Computed values

alpha-cristobalite SiO2 (101) surface carrying 4.9 × 10¹⁴ single silanols/cm², band of the Si-O stretch of OH bonded to Si (mixed with the motion of the slab's own bonds; the higher in wavenumber of 2 such; 2 modes per cell) at the reacting site after the step Ru(chd)(CO)3 → Ru(chd)(CO)2* + CO (chd = 1,3-cyclohexadiene), 1.6 nm² cell
functional: DFT (PBEsol)
remark: the product may have lower forms
average interatomic distance in the bonds that stretch: 1.626 Å